Within r2SCAN meta-GGA, F-43m SiGe containing 3.7×10²⁰ cm⁻³ of In_Si defects (1.56% of Si sites) (ordered alloy, periodic array of neutral dopants, at the undoped r2SCAN lattice, no spin-orbit coupling) (remark: not checked against measurements) is found to have a conduction valley offset ΔEL from the band edge (undoped host) of 0.421 eV and a change in L-valley energy upon doping, measured from the conduction band edge of -0.003 eV. Within r2SCAN meta-GGA, heavily boron-doped SiGe (F-43m, 1.5×10²¹ dopant atoms/cm³ on 6.25% of the germanium sites) (ordered alloy, periodic array of neutral dopants, at the undoped r2SCAN lattice, no spin-orbit coupling) (remark: not checked against measurements) is found to have a conduction valley offset ΔEL from the band edge (undoped host) of 0.421 eV and a change in L-valley energy upon doping, measured from the conduction band edge of -0.015 eV. Within LAK on r2SCAN geometries, F-43m SiGe containing 7.3×10²⁰ cm⁻³ of In_Si defects (3.12% of Si sites) (ordered alloy, periodic array of neutral dopants, at the undoped r2SCAN lattice, no spin-orbit coupling) (remark: not checked against measurements) is found to have a conduction valley offset ΔEL from the band edge (undoped host) of 0.451 eV and a change in L-valley energy upon doping, measured from the conduction band edge of 0.020 eV. GaAs (F-43m) with Si on 1.56% of the Ga sites (3.4×10²⁰ cm⁻³) (periodic array of neutral dopants, at the undoped r2SCAN lattice, no spin-orbit coupling) was studied in r2SCAN meta-GGA (remark: not checked against measurements), where its conduction valley offset ΔEL from the band edge (undoped host) equals 0.410 eV and its change in L-valley energy upon doping, measured from the conduction band edge equals -0.002 eV. F-43m SiGe containing 3.7×10²⁰ cm⁻³ of N_Si defects (1.56% of Si sites) (ordered alloy, periodic array of neutral dopants, at the undoped r2SCAN lattice, no spin-orbit coupling) was studied in LAK on r2SCAN geometries (remark: not checked against measurements), where its conduction valley offset ΔEL from the band edge (undoped host) equals 0.451 eV. F-43m SiGe containing 3.7×10²⁰ cm⁻³ of Sn_Ge defects (1.56% of Ge sites) (ordered alloy, periodic array of neutral dopants, at the undoped r2SCAN lattice, no spin-orbit coupling) was studied in TASK on r2SCAN geometries (remark: not checked against measurements), where its conduction valley offset ΔEL from the band edge (undoped host) equals 0.541 eV and its change in L-valley energy upon doping, measured from the conduction band edge equals 0.007 eV. F-43m GaAs containing 3.4×10²⁰ cm⁻³ of Mg_Ga defects (1.56% of Ga sites) (periodic array of neutral dopants, at the undoped r2SCAN lattice, no spin-orbit coupling) was studied in r2SCAN meta-GGA (remark: not checked against measurements), where its conduction valley offset ΔEL from the band edge (undoped host) equals 0.410 eV and its change in L-valley energy upon doping, measured from the conduction band edge equals -0.006 eV. SiGe (F-43m) with Al on 6.25% of the Ge sites (1.5×10²¹ cm⁻³) (ordered alloy, periodic array of neutral dopants, at the undoped r2SCAN lattice, no spin-orbit coupling) was studied in LAK on r2SCAN geometries (remark: not checked against measurements), where its conduction valley offset ΔEL from the band edge (undoped host) equals 0.450 eV and its change in L-valley energy upon doping, measured from the conduction band edge equals 0.068 eV.